DFT results

compound	symmetry	method	surface energy [J/m2]
intermetallic Fe$_6$Sn$_{23}$ (100)	Fm$\bar{3}$m	DFT (r2SCAN)	0.48